At the r2SCAN meta-GGA level, tetragonal Cu3RuCa2Ge4 in P-4m2, No. 115 shows an Im ε_inter at ħω = 3 eV of 9.6 and an Im ε_inter at ħω = 5 eV of 8.8.
According to r2SCAN meta-GGA, monoclinic Al5Ni3 in C2/c, No. 15 has an Im ε_inter at ħω = 0.5 eV of 66, an Im ε_inter at ħω = 0.75 eV of 32, an Im ε_inter at ħω = 1 eV of 24, an Im ε_inter at ħω = 1.25 eV of 30, an Im ε_inter at ħω = 1.5 eV of 33 and an Im ε_inter at ħω = 2 eV of 27.
At the r2SCAN meta-GGA level, C40 VSi2 in P6422 shows an Im ε_inter at ħω = 0.5 eV of 29, an Im ε_inter at ħω = 0.75 eV of 16, an Im ε_inter at ħω = 1 eV of 14, an Im ε_inter at ħω = 1.25 eV of 13, an Im ε_inter at ħω = 1.5 eV of 19 and an Im ε_inter at ħω = 2 eV of 23.
According to r2SCAN meta-GGA, YMgIr in Pnma has an Im ε_inter at ħω = 0.5 eV of 42, an Im ε_inter at ħω = 0.75 eV of 31, an Im ε_inter at ħω = 1 eV of 32, an Im ε_inter at ħω = 1.25 eV of 30, an Im ε_inter at ħω = 1.5 eV of 32 and an Im ε_inter at ħω = 2 eV of 21.